Computed values

With r²SCAN, we obtain for a Ta2Nb2Ru(110) slab (space group I4/mmm) (4.5 Å film) a surface energy of 2.6 J/m².
Calculations on Pt5Se7STe2 (space group P-1) (far pair) with DFT-LDA yield a density of states within about 0.4 eV of the Fermi level of 0.295 states/eV per atom.
Calculations on Fe_Ir⁰ in NbFeIr2 (space group P4/mmm) (32-atom cell) with r²SCAN yield a mean outward shift of the defect site's first shell of neighbours of -0.003 Å and a largest shift of a host atom of 0.035 Å.
With SOGGA, we obtain for a CdHg2Se2Te(110) slab (space group Cmc2_1) (19.8 Å film) an ionization energy of 5.1 eV.
Calculations on Pd_Rh (next to 11 Nb and 3 Rh) in Nb13Rh3 (space group Amm2) (1 in 6) with r2SCAN+D3(BJ)-ATM yield a density of states within about 0.4 eV of the Fermi level of 0.806 states/eV per atom.
With GGA-PBEsol, we obtain for V_Ag⁰ (site 2 of 3) in Sr2Ag4ZnSn3 (space group P-4m2) (30-atom cell) a density of states within about 0.4 eV of the Fermi level of 0.474 states/eV per atom.
With GGA-PBEsol, we obtain for Fe_Ni (site 3 of 3) in Pt6Ni5Si (space group C2/m) (1 in 15) a spin polarisation near the Fermi level of -32.02 % and a largest spin moment on one atom of 3.006 μB.
Calculations on Zr3Pt3Al2Ga (space group Amm2) with GGA-PBEsol yield a volume of 17 Å³ per atom.
Calculations on an ordered Sc0.2In0.8N(010) slab (space group Cm) (7.0 Å film) with r2SCAN+D3(BJ)-ATM yield an electron affinity of 3.9 eV.
With GGA-PBEsol, we obtain for an Au6In3Sb2(001) slab (space group P2_1/c) (4.9 Å film) (remark: doubtful: the cells may differ in a second way, such as a distortion that only some of them made, so their differences needn't come from the stated change) a surface energy of 0.6 J/m².
With GGA-PBEsol, we obtain for V_N⁰ (next to 1 Al and 3 Ga) in GaAl3N3As (space group P3m1) (32-atom cell) a density of states within about 0.4 eV of the Fermi level of 0.167 states/eV per atom.
With GGA-PBEsol, we obtain for Li_Ni in NbFeIrNi (space group Pmmm) (1 in 8) a density of states within about 0.4 eV of the Fermi level of 0.649 states/eV per atom, a spin polarisation near the Fermi level of -40.50 %, a net spin moment of the cell of 12.23 μB and a largest spin moment on one atom of 1.789 μB.
With GGA-PBEsol, we obtain for Nb4MoW3B4 (space group Cm) a volume of 13 Å³ per atom.
Calculations on an oP10-chromium tetraboride(001) slab (7.1 Å film) with DFT-LDA (remark: doubtful: it includes the strain energy of another functional's geometry) yield a surface energy of 3.6 J/m².
With optB88-vdW, we obtain for Sr substituting for Ba (next to 2 Pt and 1 S) in Ba8Pt3S (space group R-3m) (12.5% Sr) a density of states within about 0.4 eV of the Fermi level of 0.668 states/eV per atom.
Calculations on a neutral F interstitial in CdZrF6 (space group Fm-3m) (32-atom cell) with r2SCAN+D3(BJ) yield a net spin moment of the cell of 1 μB and a largest spin moment on one atom of 0.855 μB.
Calculations on V_Ga⁰ (4-fold site) in Sr2Au4InGa3 (space group P-4m2) (30-atom cell) with r²SCAN yield a density of states within about 0.4 eV of the Fermi level of 0.440 states/eV per atom.
With mBEEF, we obtain for Ga2AlN2As (space group Pm) a density of states within about 0.4 eV of the Fermi level of 0.065 states/eV per atom.
With DFT-LDA, we obtain for V_P⁰ (9-fold site) in MgCr6P4 (space group P-6m2) (33-atom cell, from the pure elements) (remark: doubtful: it includes the strain energy of another functional's geometry) a formation energy of 3.7 eV.
Calculations on Ca substituting for Sr in Sr2ScTaO6 (space group C2/m) (1 in 6) with r2SCANh yield a calculated widest gap near the Fermi level of 4.886 eV and a calculated gap between filled and empty levels of 4.886 eV.
Calculations on S_Te (site 3 of 5) in Bi2Sb2SeTe5 (space group Cm) (1 in 15) with PBE0@PBE yield a calculated widest gap near the Fermi level of 1.123 eV and a calculated gap between filled and empty levels of 1.123 eV.
Calculations on Ti3Pd5 (space group P4/mmm) with HSE yield a density of states within about 0.4 eV of the Fermi level of 0.479 states/eV per atom.
Calculations on Zn substituting for Ga in Sr3Ga2As4 (space group C2/m) (1 in 6) with GGA-PBEsol yield a substitution energy of 0.2 eV.
Calculations on W2Si14GeC15 (space group Cm) with optB88-vdW yield a density of states within about 0.4 eV of the Fermi level of 0.168 states/eV per atom.